Computed values

interstitial H in a stack of amorphous HfO2 and amorphous SiO2 between TiN(001) electrodes with 1.7 more O per nm², 1.0 Å from the electrode's outer plane at interface 1 (with the amorphous HfO2), 8.6×10¹³ per cm²
functional: r2SCAN
remark: one site in one model
number of Bader electrons that the electrode gains from the defect: 0.36
length of the H atom's shortest bond, to N: 1.02 Å
Bader charge of the H atom: 0.42 e

electron-attachment-induced fragmentation of vapor-phase SrH₂ into SrH⁻ and neutral H
functional: r2SCAN-D4//ωB97X-D3(BJ)
remark: not checked against measurements
thermochemical threshold energy at 0 K: 1.60 eV

elementary step RuO₄* + * → RuO₃* + O* on Ru(10-15)
functional: non-spin-polarized r2SCAN+rVV10//rev-vdW-DF2 in VASP
remark: the same calculation in rev-vdW-DF2 missed its lab check; these minima needn't be the lowest
forward barrier from the local minimum just before the transition state: 0.103 eV
reverse barrier from the local minimum just after the transition state: 0.190 eV

first-order saddle point along the gas-phase abstraction path from MoOF₄ + CH₃ to MoOF₃ + CH₃F, on the doublet surface
functional: ωB97X-D3(BJ)
magnitude of the imaginary frequency: 812 cm-1
Mo-C distance (additional bond between the two reactants): 3.49 Å
Mo-C Mayer bond order (additional bond between the two reactants): 0.30
total Hirshfeld charge on the first reactant's atoms: -0.21 e
net spin population on the first reactant's atoms: 0.42

gaseous TaCl5(PMe3), name: pentachloro(trimethylphosphine)tantalum
functional: ωB97M-V//ωB97X-D3(BJ)
Cl 3p share of the orbital emptied by vertical ionization: 39 %
P 3p share of the orbital emptied by vertical ionization: 34 %
C 2p share of the orbital emptied by vertical ionization: 8 %
P 3s share of the orbital emptied by vertical ionization: 6 %
Ta 5d share of the orbital emptied by vertical ionization: 5 %
H 1s share of the orbital emptied by vertical ionization: 5 %

zinc blende Al0.67Sc0.33N with Gd on 12.5% of the cation sites, stress-free, one quasi-random Al26Sc16Gd6N48 cell
functional: HSE06 on r2SCAN+rVV10 geometries
remark: not checked against measurements; 4f levels left out
highest filled level relative to the wurtzite phase's (aligned at the anions): -0.02 eV
lowest empty level relative to the wurtzite phase's (aligned at the anions): -0.63 eV

CaPb3 (Pm-3m), r2SCAN structure
functional: r2SCAN + spin-orbit coupling + Boltzmann transport with a constant mean free path
remark: not checked against measurements; the lattice has imaginary phonons at 295 K in one or more functionals
transverse orbital magnetoresistance Δρ/ρ (averaged over three axes, with field times mean free path at 100 T nm): 3.1 %
transverse orbital magnetoresistance Δρ/ρ (averaged over three axes, with field times mean free path at 1000 T nm): 67 %
longitudinal orbital magnetoresistance Δρ/ρ (averaged over three axes, with field times mean free path at 100 T nm): 0.60 %
longitudinal orbital magnetoresistance Δρ/ρ (averaged over three axes, with field times mean free path at 1000 T nm): 7.7 %

Li₅Sn₂ (R-3m, #166), relaxed using the r2SCAN functional
functional: r2SCAN + spin-orbit coupling
product ρλ of resistivity and mean free path (constant mean free path, along a): 23.9 ×10⁻¹⁶ Ω m²
product ρλ of resistivity and mean free path (constant mean free path, along c): 28.2 ×10⁻¹⁶ Ω m²
product ρλ of resistivity and mean free path (constant mean free path, from the conductivity's mean over directions): 25.2 ×10⁻¹⁶ Ω m²

gaseous WOF2
functional: r2SCAN-D4//PBE0-D3(BJ)
energy of the triplet relative to the singlet: 18.1 kJ/mol

gas-phase oxidative addition IrCp(CO) + SiH2Cl2 → Ir(SiH2Cl)CpCl(CO)
functional: collision theory for hard spheres 5 Å across
remark: not checked against measurements; no saddle was found, and the real rate may be far lower; needs a change of spin, so may be far slower; may be far slower at low pressure
log10 of an upper bound on the rate constant in cm³ molecule⁻¹ s⁻¹ (100 °C, singlet path, high-pressure limit): -9.6
log10 of an upper bound on the rate constant in cm³ molecule⁻¹ s⁻¹ (200 °C, singlet path, high-pressure limit): -9.5
log10 of an upper bound on the rate constant in cm³ molecule⁻¹ s⁻¹ (300 °C, singlet path, high-pressure limit): -9.5
log10 of an upper bound on the rate constant in cm³ molecule⁻¹ s⁻¹ (400 °C, singlet path, high-pressure limit): -9.5

the reaction CHNH* → HCN* + H* on Si-terminated hexagonal MoSi2(10-11)
functional: r2SCAN+rVV10//rev-vdW-DF2
remark: the same calculation in rev-vdW-DF2 missed its lab check
activation barrier from the adsorbed reactant: 1.27 eV

gaseous ZnEt2(PMe3), name: diethyl(trimethylphosphine)zinc
functional: ωB97M-V without VV10//ωB97X-D3(BJ)
dipole moment: 4.17 D

gaseous BCl2(NMe3), name: dichloro(trimethylamine)boron
functional: binary-encounter-Bethe (BEB) theory on Hartree-Fock orbitals with an ωB97M-V threshold
remark: not checked against measurements
total electron-impact ionization cross section at 8 eV: 0.416 Å²
total electron-impact ionization cross section at 10 eV: 0.826 Å²
total electron-impact ionization cross section at 12 eV: 1.32 Å²
total electron-impact ionization cross section at 15 eV: 3.00 Å²
total electron-impact ionization cross section at 20 eV: 6.87 Å²
total electron-impact ionization cross section at 30 eV: 12.7 Å²

Si (Fd-3m), As on Si's site at the Frank partial of interstitial type, Burgers vector 1/3⟨111⟩, line along ⟨110⟩, fault plane (111), core structure: 5/7 ring, with every atom fourfold, one defect per 15.4 Å of line
functional: r2SCAN
distance from As to its nearest atom (at the core, charge +1): 2.31 Å
Löwdin charge of As (at the core, charge +1): 0.08 e
distance of its best site from the core's centre (charge +1): 3.4 Å
excess Voronoi volume of its best site in the clean core (charge +1): -11.2 %

an In dangling bond (backed by two P and one O) near the interface of Al2O3 on In-terminated InP(001), 0.5 Å into the InP from interface 1, the upper cation-terminated (001) face of InP against Al2O3, total charge +1, reaction: In-H + H in a bond of the channel → bare In + H2
functional: HSE06 + transition-state theory with a kT/h prefactor
remark: one path at one site in one model; the bonds that change differ from those named; an end point may not be fully relaxed; not checked against measurements
log10 of the zero-point-corrected forward rate per second (at 125 °C): -2.3
log10 of the zero-point-corrected forward rate per second (at 400 °C): 4.1
log10 of the zero-point-corrected reverse rate per second (at 125 °C): -1.1
log10 of the zero-point-corrected reverse rate per second (at 400 °C): 4.8

IM2 (aqueous Si–Ge cleavage by HF₂⁻, SiH₂(OH)-GeH₃ cluster model of SiGe), 3 further explicit waters, etchant at 1 mol/L, associative path; at this point: with the bond broken and a new group on the center
functional: B3LYP-D4/C-PCM
Si-Ge distance (bond to the leaving group): 4.122 Å
Si-F distance (new bond): 1.632 Å
angle between the new bond and the bond to the leaving group: 170 degrees

[Fe(H₂O)₆]^3+ + CHO₂^- <=> [Fe(CH₂O₂)(OH)(H₂O)₄]^2+ + H₂O (aqueous), ligand, in any protonation state: formate
functional: ωB97M-V/C-PCM//B3LYP-D4 with no outer waters
remark: the same calculation in ωB97M-V/SMD missed its lab check
log10 of the binding constant at 25 °C: 22.2

2H-tungsten diselenide, ruthenium interstitial
functional: DD-RSH-CAM
remark: a lower state may be missing; this method missed its lab check on levels
emission width at 300 K (electron capture at charge +1): 0.19 eV

the aqueous cleavage of the Si-H bond of Si(OH)2F-H by F⁻, 3 further explicit waters, etchant at 1 mol/L, associative path
functional: r2SCAN-D4/SMD//B3LYP-D4
remark: this method missed its lab check
Gibbs energy of the product complex relative to the separated reactants (25 °C): -93.9 kJ/mol

added Nb atom in a-Ti₄₂C₁₇N₄₁, geometry-optimized from the largest cavities, site average
functional: RPBE on r2SCAN geometries
remark: the same calculation in r2SCAN missed its lab check; a learned potential made the glass; single hops understate the barrier to diffusion
barrier of the easiest single hop: 1.53 eV
solution energy at the easiest hop's saddle (against bulk Nb): 0.84 eV

gas-phase dissociation SiI(OMe)⁻ → Si(OMe)⁻ + I
functional: ωB97M-V//ωB97X-D3(BJ)
remark: not checked against measurements
dissociation energy at 0 K: 3.52 eV

arsenic triselenide (C2/m, #12), phosphorus at the arsenic position, at the 4i position with 3 Se nearest neighbours at 2.47 Å on average
functional: r2SCAN+rVV10 with HSE06 band edges
remark: a charge may not be stable; the carriers may be the host's own; a further charge may be stable; this method missed its lab check
lowest stable charge: -4 e

m-zirconia, silicon at the zirconium position, total magnetic moment 0 μB for q = 0 and 1 μB for q = -1, metastable configuration at q = 0
functional: HISS
remark: this method missed its lab check
transition level above valence band (0/-1): 5.05 eV
transition level below conduction band (0/-1): 1.09 eV

elementary step CH₂C(CH₂)OH* + * → CH₂C(CH₂)O* + H* on Cu(111)
functional: rev-vdW-DF2
O-H distance in the transition state (breaking bond): 1.48 Å
magnitude of the transition state's imaginary frequency (rigid slab): 1103 cm-1
net Bader charge on the adsorbate in the transition state: -0.56 e
zero-point correction to the forward barrier: -0.21 eV